PBEsol on r2SCAN geometries predicts that chromium diffusion by exchange with a vacancy in Ni1 Si2 in #225 (substitutional on the Ni site, paired with V_Ni) (remark: the same calculation in r2SCAN missed its lab check) has an activation energy of diffusion at a fixed vacancy concentration of 3.73 eV.
RPBE on r2SCAN geometries gives gallium diffusion by exchange with a vacancy in B2 Ta1 in #191 (substitutional on the Ta site, paired with V_Ta) (remark: the same calculation in r2SCAN missed its lab check) an activation energy of diffusion at a fixed vacancy concentration of 4.14 eV.
RPBE on r2SCAN geometries predicts that chromium diffusion by exchange with a vacancy in C1 W1 in #187 (substitutional on the W site, paired with V_W) (remark: the same calculation in r2SCAN missed its lab check) has an activation energy of diffusion at a fixed vacancy concentration of 3.61 eV.
optB86b-vdW on r2SCAN geometries gives copper diffusion by exchange with a vacancy in Ni2 Si1 in #62 (Ni sublattice, paired with V_Ni, lattice parameters b < a < c) (remark: the same calculation in r2SCAN missed its lab check) an activation energy of diffusion at a fixed vacancy concentration of 1.07 eV.
RPBE on r2SCAN geometries predicts that Pt migration by the vacancy mechanism in NbSi2 in P6222 (on Nb's site, paired with a vacancy of Nb) (remark: the same calculation in r2SCAN missed its lab check; an upper bound) has an activation energy of diffusion at a fixed vacancy concentration of 4.29 eV.
r2SCAN meta-GGA predicts that Bi migration by the vacancy mechanism in NbC in Fm-3m (on C's site, paired with a vacancy of C) (remark: this method missed its lab check) has an activation energy of diffusion at a fixed vacancy concentration of 3.37 eV.
RPBE on r2SCAN geometries predicts that palladium diffusion by exchange with a vacancy in Al3 Ru2 in #139 (substitutional on the Ru site, paired with V_Ru) (remark: the same calculation in r2SCAN missed its lab check; an upper bound) has an activation energy of diffusion at a fixed vacancy concentration of 2.91 eV.
optB86b-vdW on r2SCAN geometries predicts that hafnium diffusion by exchange with a vacancy in Ir1 O2 in #136 (substitutional on the Ir site, paired with V_Ir) (remark: the same calculation in r2SCAN missed its lab check; a structure wasn't relaxed in its final electronic state) has an activation energy of diffusion at a fixed vacancy concentration of 4.50 eV.